First-principles data

bixbyite In2O3 (Ia-3), v_In-Sn_In, charge -1, spin 1/2, on the In site with 6 O at a mean 2.18 Å and the In site with 6 O at a mean 2.19 Å, about C1 symmetry, nucleus: In with 6 O at 2.12 to 2.23 Å, 4.7 Å from the atom with the most spin / PBEsol on HSE06 geometries (remark: this charge is never the stable one; the sign means little, as η is near 1) / CQ(¹¹⁵In) -108 MHz
Ga1 In1 O4 Zn1 (P2/m), v_Ga defect, Ga and Zn ordered in rows, charge -2, spin 1/2, about Cs symmetry, nucleus: In with 6 O at 2.10 to 2.25 Å, 3.49 Å from the atom with the most spin / DD-PBE0 on HSE06 geometries (remark: this charge is never the stable one; a lower, rearranged state exists; the state is in doubt) / CQ(¹¹⁵In) 193 MHz / ∫(ρ↑ − ρ↓) dV over the atom's Voronoi cell -0.001 electrons